We ran DFT (PBEsol) on Zn2Cd2SeTe3 in C2 and found that its formation enthalpy is -0.4 eV per atom.

We ran HSE06 hybrid DFT on InScSe2 in P63/mmc and found that its formation enthalpy is -1.4 eV per atom.

We ran HSE06 hybrid DFT on CuGaW2O6 in R3 and found that its formation enthalpy is -1.4 eV per atom.

We ran vdW-DF-cx on VNb2Si2 in P4/mbm (remark: doubtful: it includes the strain energy of another functional's geometry) and found that its formation enthalpy is -0.6 eV per atom.

We ran rVV10 on Ca3In3S3I2Cl in Cm and found that its formation enthalpy is -1.5 eV per atom.

We ran SCAN on Ti4NbVSi4 in P4/m and found that its formation enthalpy is -0.7 eV per atom.

We ran r2SCAN meta-GGA on In2RbCsO2 in Cm and found that its formation enthalpy is -1.2 eV per atom.

We ran HSE06 hybrid DFT on ZnRh2Ta in P4/mmm and found that its formation enthalpy is -0.7 eV per atom.